Calculations on SnPtS2Se2 (space group P-3m1) (-2% biaxial strain in the (0001) plane) with HISS yield a calculated lowest direct band-gap energy E_dir of 2.453 eV.

Calculations on B3P2Sb (space group Imm2) (at 2 GPa) with PBEsol yield a volume per atom of 13.2 A^3/atom.

Calculations on thallium tin triiodide (space group R-3) with PET-OMat-S (machine-learned potential) yield a softest optical mode frequency at q = 0 (negative if unstable) of 20.07 cm-1.

Calculations on Ta2WMoN4 (space group Amm2) with LDA yield an electronic density of states near the Fermi level (within about 0.2 eV) of 0.404 states/eV per atom.

With PBEsol, we obtain for Mg2Pd3Ga (space group P-3m1) (on the lattice of Mg2Pd3Sn) an electronic density of states near the Fermi level (within about 0.2 eV) of 0.416 states/eV per atom, a polarization-averaged intraband plasma energy of 6.881 eV, an ω_p (basal plane) of 6.958 eV, a ħω_p,c of 6.726 eV, an orientation-averaged ρλ product of 9.057 10⁻¹⁶ Ω m² and an in-plane ρ_0 × λ (⊥ c) of 8.808 10⁻¹⁶ Ω m².

Calculations on C15 NbCo2 (space group Fd-3m) (+3% biaxial strain in the (001) plane, other dimensions held) with r²SCAN yield a softest optical mode frequency at q = 0 (negative if unstable) of -79.67 cm-1.

With rVV10, we obtain for sulfuric acid (space group C2/c) (at 3 GPa) a softest optical mode frequency at q = 0 (negative if unstable) of 50.59 cm-1.

With PBEsol, we obtain for BaSbH (space group R3m) a softest optical mode frequency at q = 0 (negative if unstable) of 92.03 cm-1.

With HSE06, we obtain for WMoNiAl (space group F-43m) (on the lattice of TaMoNiAl) an electronic density of states near the Fermi level (within about 0.2 eV) of 0.191 states/eV per atom, a near-E_F spin polarization of 99.97 % and a largest local spin magnetic moment μ_spin of 1.012 μ_B.

Calculations on Sr2HfZrO6 (space group I4/m) with r²SCAN (remark: doubtful: the cell and its end members may not have kept one structure) yield a ΔH_mix relative to SrHfO3 (I4/mcm) and SrZrO3 (I4/mcm) of 0.030 meV/atom.

Calculations on B2 MnRh (+2.4% biaxial strain in the (110) plane, other dimensions held) with SCAN+rVV10 yield an electronic density of states near the Fermi level (within about 0.2 eV) of 0.921 states/eV per atom, a mean Fermi speed of 3.809 10⁵ m/s, a near-E_F spin polarization of 62.60 %, a largest local spin magnetic moment μ_spin of 3.791 μ_B, an energy relative to the unstrained structure of 24.00 meV/atom and a ⟨σ_∥⟩ (tension positive) of 9.805 GPa. As measured, unstrained MnRh (tetragonal CuAu (L1_0) type, P4/mmm) has an ordered moment of 2.3 μB (for Mn, 77 K, neutron diffraction).

With TM, we obtain for Ta2Pb (space group I4/mmm) (-1.2% biaxial strain in the (110) plane) a calculated VBM–CBM gap of 0.00 eV.

Calculations on Ta5Ni2 (space group I4/mmm) with HISS yield a volume per atom of 15.9 A^3/atom.

With PET-OMAD-S (machine-learned potential), we obtain for Ba3Al2MoO9 (space group P-3m1) (at 4 GPa) (remark: without LO-TO splitting) a highest-frequency Γ mode without LO–TO splitting of 745 cm-1.

With PBEsol, we obtain for LuTaS4 (space group P2/c) a hole effective mass (harmonic mean over directions) of 0.393 m0, a Hill shear modulus of 30.22 GPa, a Hill Young's modulus E_H of 80.81 GPa, an isotropic Poisson ratio (VRH) of 0.337 and a polycrystalline longitudinal sound velocity of 4.330 km/s.

Calculations on KSrAs (space group F-43m) with GW (G0W0@HSE06) yield a calculated VBM–CBM gap of 2.15 eV.

Calculations on NbReSSe3 (space group P3m1) with rVV10 yield a B_0 of 50 GPa.

With HSE06, we obtain for In4AlAs5 (space group R3m) (on the lattice of In4AlP5) a mean nearest-neighbour distance of 2.497 Å and an average As-site bond length (4 nearest neighbors) of 2.520 Å.

Calculations on strontium digermanide (space group I41/amd) with HSE06 yield an electronic density of states near the Fermi level (within about 0.2 eV) of 0.320 states/eV per atom.

Calculations on TiWSi (space group Pnma) with r²SCAN yield an electronic density of states near the Fermi level (within about 0.4 eV) of 0.438 states/eV per atom.

Calculations on Hf2CP (space group P63/mmc) with PBEsol yield a formation enthalpy of -1.18 eV atom⁻¹.

With WC, we obtain for magnetite (Fe3O4) (space group Fd-3m) a net spin moment of 1.75 μ_B/atom. In the lab, Fe3O4 (Fd-3m) shows a saturation moment per atom of 0.586 μB (inverse spinel, low temperature).

With HSE06+D3(BJ), we obtain for VNO2F6 (space group Cmmm) a formation enthalpy of -1.86 eV atom⁻¹.

With PBEsol, we obtain for zinc molybdate (space group I41/a) a mean high-frequency relative permittivity of 5.588, a n_avg (long-wavelength limit, mean over directions) of 2.364 and a n_e − n_o of -0.198.